Sr₃PdCu in P2₁/m, monoclinic by SevenNet-0 (machine-learned potential) → lowest optical phonon frequency at Γ (imaginary shown as negative) 34.23 cm⁻¹